Simulation summary

crystal; symmetry; system; functional; result
AlGaMgSeSTe₂; P1; +1.5% biaxial strain parallel to (010), zero out-of-plane strain; r2SCAN meta-GGA; "minimum optical phonon frequency ω_min at the Γ point (imaginary modes negative) 68.11 cm-1; average high-frequency dielectric constant 5.937; n_avg (long-wavelength limit, mean over directions) 2.437"
Cd2OS; P3m1; at 2 GPa; SevenNet-l3i5 (machine-learned potential); minimum optical phonon frequency ω_min at the Γ point (imaginary modes negative) 40.09 cm-1
Ti3RhNi2; P4/mmm; -; r2SCAN meta-GGA; minimum optical phonon frequency ω_min at the Γ point (imaginary modes negative) 66.84 cm-1
Cd₃InZn; Cm; at the lattice parameters of ZnInGa₃; r2SCAN meta-GGA; minimum optical phonon frequency ω_min at the Γ point (imaginary modes negative) 40.65 cm-1
In2GaAlP4; Cm; -2.4% biaxial strain in the (100) plane; DFT (PBEsol); minimum optical phonon frequency ω_min at the Γ point (imaginary modes negative) 54.78 cm-1
AlCaSr₂; P4mm; -; vdW-DF; minimum optical phonon frequency ω_min at the Γ point (imaginary modes negative) 64.72 cm-1
Bi₂OS₂; Cmc2₁; -; DFT (PBEsol); "minimum optical phonon frequency ω_min at the Γ point (imaginary modes negative) 43.77 cm-1; average lattice thermal conductivity at 300 K 1.378 W/m·K; orientation-averaged phonon thermal conductivity at 300 K for isotopically pure material 1.379 W/m·K"
LiBSiS4; I-4; -; SevenNet-l3i5 (machine-learned potential); minimum optical phonon frequency ω_min at the Γ point (imaginary modes negative) 122.3 cm-1